* Ba1 Ca1 O6 Os1 (P3, trigonal): optB86b-vdW energy of mixing from Ca2OsO6 and Ba2OsO6 in the P-3 structure 39.81 meV/atom